According to optB88-vdW//rev-vdW-DF2, the reaction Ir(MeCp)(chd)* → Ir(cyclo[C(CH2)CHCHCHCH])(chd)* + H* on Ir(211) (chd: 1,3-cyclohexadiene) (remark: this method puts whole depositions too far uphill; a pose with a barely broken bond is lower) has a reaction energy E_rxn, non-interacting separate adsorbates of -1.00 eV.

At the rev-vdW-DF2 level, the reaction AlH2Cl* → AlH2* + Cl* on W(110) (remark: this method puts whole depositions too far uphill) shows a reaction energy E_rxn, non-interacting separate adsorbates of 0.02 eV.